Simulation summary

r2SCAN predicts that AgWO3 [Pm-3m] has a formation energy of -1.6 eV per atom.
a calculation of effective masses (r2SCAN on HSE06's structure, without spin-orbit coupling) gives TlNbO4 [P2/c] an average hole effective mass of 1.97 mₑ, a DOS effective mass of electrons m_de of 1.60 mₑ, an effective electron mass m_n* in the direction of lowest mass of 0.64 mₑ, an electron effective mass in the heaviest direction of 1.63 mₑ, a vertical energy gap from the conduction band edge to the next band up of 0.61 eV and a valence-band DOS effective mass of 7.10 mₑ.